methylated amorphous SiO2 (a model of SiOCH), with 2.8 Si-CH3 and 1.4 OH per nm², Si2Cl6 adsorbed on a full inhibitor layer of (dimethylamino)trimethylsilane (bound by SiMe3(NMe2) + H* → SiC3H9* + C2H7N; 0.7 per nm²), 1.45 nm² cell, gas at 10 Pa / transition-state theory on HSE06-D3(BJ)//r2SCAN+rVV10 (remark: not checked against measurements; one patch of a glass that a learned potential made; the slab may have a lower form; with estimated vibrations) / log10 of the equilibrium fractional coverage by the intact molecule, ignoring reactions (400 °C): -8.8
clean ruthenium (0001) surface, RuO4 adsorbed on a full inhibitor layer of hexafluoroacetylacetone (enol) (bound by Hhfac → C5HO2F6* + ½ H2; 2.5 per nm²), 1.57 nm² surface unit cell, gas-phase pressure of 10 Pa / transition-state theory on optB88-vdW//r2SCAN+rVV10 (remark: not checked against measurements; it binds more strongly between the inhibitors; with estimated vibrations) / log10 of the equilibrium fractional coverage by the intact molecule, ignoring reactions (250 °C): -8.6